We ran r2SCAN meta-GGA on the Rh vacancy at the top of the slip by 1/6[11-2] on (111) in Rh [Fm3̄m] (remark: not checked against measurements) and found that its ΔE_seg (site adjacent to the fault plane, nearest position, negative = segregation favored) is -0.133 eV. We ran transition-state theory on RPBE on a single Ru adatom on fcc Co(111) (remark: the same calculation in r2SCAN+rVV10 missed its lab check on barriers; only a scale, as the barrier is under 3 kT) and found that its site-to-site jump frequency per path along the easiest direction at 250 °C is 1.9e+11 s⁻¹ and its site-to-site jump frequency per path along the easiest direction at 400 °C is 3.2e+11 s⁻¹.